DFT results

Calculations on β-Si3N4 (P63/m) with TPSSh yield a calculated band gap of 5.3 eV. As measured, Si3N4 (amorphous) has a band gap of 5.0 eV (approximate value).

With DFT (r2SCAN), we obtain for MnP-type PtGe (Pnma) (-0.75% biaxial strain in the (100) plane) a lowest optical phonon at the zone centre (negative if imaginary) of 39.95 cm⁻¹.

With RPA@r2SCAN, we obtain for RuPd₃Al₄ (Im-3m) an energy of mixing from PdAl and RuAl in the Pm-3m structure of -23.41 meV/atom.

With PBEsol+SOC, we obtain for antifluorite sodium selenide (Fm-3m) a calculated band gap of 1.9 eV.

Calculations on La2Rh (R-3m) (-0.8% biaxial strain in the (0001) plane) with DFT (r2SCAN) yield a strain normal to the (0001) plane of 1.658 %.

Calculations on SrSiO3 (P212121) (on the lattice of BaSiO3) with Hartree-Fock+SOC yield a calculated band gap of 14.0 eV.

With hybrid DFT (HSE06), we obtain for Sn5GeSi3C (Cm) (-4.5% biaxial strain in the (001) plane) a calculated band gap of 0.0 eV.

Calculations on KLiCu2Br4 (I222) (-0.5% uniaxial strain along [010]) with DFT-PBEsol yield a volume of 27 Å³/atom.